Simulation summary

Na4H3F (110) [P4/mmm], 4.7 Å film / GGA-PBEsol / E_surf 0.2 J m-2
TiNbCN [R3m], (11-20) surface, 9.2 Å film / GGA-PBEsol / E_surf 3.1 J m-2